Calculated properties

Formula, Case, Method, Remark, Initial-state O 1s binding energy relative to the average for oxygen in the defect-free film [eV], "ΔEB(O 1s, initial state) with respect to the same site in the defect-free cell [eV]"
a-InGaZnO4 obtained at a quenching rate of 3 K ps⁻¹, "O atom (bonded to 4 Zn; 3.04 Å from the defect) at interstitial H (charge -1; as H on metal; nearest metals Zn at 1.6 Å, Zn at 1.7 Å, Ga at 2.7 Å, In at 2.9 Å and In at 3.3 Å)", r2SCAN meta-GGA, "not checked against measurements; a learned potential made the glass; usually not the lowest form at this charge; without the cell's charged background, about 0.2 eV higher per unit of positive charge; with the core hole its sign may differ", -0.19, 0.18